Computed values

rev-vdW-DF2 gives a freestanding sheet of monoclinic SnHfSe2Te2 (Pm) (1 layer) a near-Fermi-level density of states (DOS, window half-width ≈ 0.2 eV) of 0.207 states/eV per atom.

LDA gives a zinc substitutional on aluminum (ZnAl) in rhombohedral AlY3O6 (R3) (1 in 4) a total spin magnetic moment of the cell of 1 μ_B and a largest on-site spin moment of 0.141 μ_B.

PBE+D3 predicts that a zinc substitutional on indium (ZnIn) (site 1 of 2) in trigonal ordered Ga0.5In0.5As (P3m1) (1 in 8) has a calculated occupied-unoccupied gap of 0.000 eV.

SevenNet-0+D3(BJ) (machine-learned potential) gives rhombohedral TiZr2Sc4O12 (R-3) a formation energy per atom of -3.44 eV/atom.

PBEsol gives neutral antisite bismuth on the selenium sublattice (BiSe) in rhombohedral BiNaSSe (R3m) (28-atom cell) a mean outward NN displacement Δr around the defect of 0.121 Å and a max. displacement of host atoms of 0.279 Å.

PBEsol predicts that the tetragonal ordered Zr0.5Ti0.5O2 (100) surface (I-4m2) (7.8 Å film) has a nearest-neighbor distance averaged over all atoms of 1.907 Å, a distance between the top and bottom atomic planes of the slab of 6.633 Å and a min. internuclear distance of 1.766 Å.

PET-MAD-S 1.6 (machine-learned potential) gives the orthorhombic NiCo2Si6 (100) surface (Immm) (3.8 Å film) an E_surf of 1.75 J/m².

revPBE gives cubic SrH2 (Fm-3m) a calculated widest gap in the density of states around E_F of 1.115 eV and a calculated occupied-unoccupied gap of 1.115 eV.